{"compound": "Rb₂MoO₂S₂", "space_group": "C2/c", "system": "300 K", "method": "r²SCAN+rVV10", "lattice thermal conductivity within one 100 nm grain (a) [W/(m K)]": 0.85, "lattice thermal conductivity within one 100 nm grain (b) [W/(m K)]": 0.83, "lattice thermal conductivity within one 100 nm grain (c) [W/(m K)]": 0.74}